First-principles data

Task: estimate the PBE0 result for lithium niobate-type ZnGeO3.
Answer: calculated E_gap 4.33 eV

Q: What does HSE06 give for ordered Ge1.5Si1.5N4 in R3 (+1.5% biaxial strain in the (0001) plane)?
A: The calculated E_gap is 4.25 eV.

Q: What does HSEsol give for SnTiO4 in P212121 (on the lattice of TiVO4)?
A: The calculated E_gap is 4.65 eV.

Q: What does HSE06 give for P4SiSe8 in F-43m?
A: The calculated E_gap is 0.73 eV.

Task: estimate the r²SCAN+D4 result for GaAu2Mg2 in Immm.
Answer: calculated E_gap 0.00 eV

Q: What does M06-SX give for BiInSb2O8 in I-4?
A: The calculated E_gap is 3.40 eV.

Q: What does r2SCAN give for CuSr2O2I in R-3m?
A: The calculated E_gap is 2.80 eV.

Task: estimate the optB88-vdW result for MgK2Cl2I2 in I4/mmm (at 2 GPa).
Answer: calculated E_gap 3.69 eV

Q: What does BEEF-vdW give for Sn2Au5Cu5 in P2?
A: The calculated E_gap is 0.00 eV.

Task: estimate the r²SCAN+rVV10 result for SnNb2Pb3O9 in P-3m1.
Answer: calculated E_gap 0.00 eV

Q: What does ωB97X give for ScBiCu2Se4 in Pmm2?
A: The calculated E_gap is 4.99 eV.

Q: What does M06-SX give for Nb2PbO6 in Pmma (on the lattice of BaNb2O6)?
A: The calculated E_gap is 3.65 eV.

Q: What does HSE06 give for K2NiF4-type Ca2GeO4?
A: The calculated E_gap is 5.10 eV.

Q: What does MS-PBEl give for Co5FeGe2 in I4/mmm?
A: The calculated E_gap is 0.00 eV.

Q: What does HSE06 give for TcLiO4 in Cmcm?
A: The calculated E_gap is 4.76 eV.

Task: estimate the HISS+SOC result for Cs2O in R-3m.
Answer: calculated E_gap 2.04 eV
In experiments on Cs2O (phase not stated), the band gap is 2.0 eV (film, n-doped surface layer).

Q: What does BLYP give for Ga2BN3 in Imm2 (at 10 GPa)?
A: The calculated E_gap is 3.11 eV.

Q: What does DSH give for ordered Rb0.25K0.75I in Cmmm (on the lattice of RbTl3I4)?
A: The calculated E_gap is 6.46 eV.

Task: estimate the HSEsol result for Co2PdFe2Mn in P4mm.
Answer: calculated E_gap 0.00 eV

Task: estimate the M08-SO result for RhAuRb2F6 in Fm-3m (on the lattice of Rb2AgRhF6).
Answer: calculated E_gap 6.09 eV

Task: estimate the GW (G0W0 from r²SCAN) result for beta-tetrathiafulvalene (C6H4S4) (at 1 GPa).
Answer: calculated E_gap 3.36 eV

Task: estimate the DSH result for Ca2TeF2 in P-3m1.
Answer: calculated E_gap 3.29 eV

Task: estimate the HSE06 result for rhombohedral AlLaO3 (+2.4% shear strain between [1-100] and [11-20]).
Answer: calculated E_gap 5.17 eV
Experimentally, unstrained AlLaO3 (perovskite, R-3c) has a band gap of 5.6 eV.

Task: estimate the HSE06 result for Zn3S2Se in P63mc (at 6 GPa).
Answer: calculated E_gap 3.15 eV

Q: What does TPSSh give for ordered RbK0.25Na0.25Li0.5Te in I-42m?
A: The calculated E_gap is 2.88 eV.

Task: estimate the r2SCAN result for Fe2SrO6 in P63/mcm (remark: not the ground state).
Answer: calculated E_gap 0.89 eV

Task: estimate the SCAN result for VBi2AsO8 in I-4.
Answer: calculated E_gap 2.67 eV

Q: What does GW (G0W0 from r²SCAN) give for HgMnF2 in C2/m (+2% biaxial strain in the (001) plane)?
A: The calculated E_gap is 1.66 eV.

Q: What does HSE06 give for YAg2AsO4 in P2/m (on the lattice of Na2YAsO4) (remark: doubtful)?
A: The calculated E_gap is 0.48 eV.

Q: What does HSE06 give for ordered Cs0.5Rb0.5LaO2 in P-6m2 (-3% uniaxial strain along [1-100])?
A: The calculated E_gap is 4.33 eV.

Q: What does SOGGA11 give for InRhCe in P-62m (+1.5% biaxial strain in the (0001) plane)?
A: The calculated E_gap is 0.00 eV.

Q: What does r2SCAN give for Cu2Ta in Fd-3m (+1.6% biaxial strain in the (110) plane)?
A: The calculated E_gap is 0.00 eV.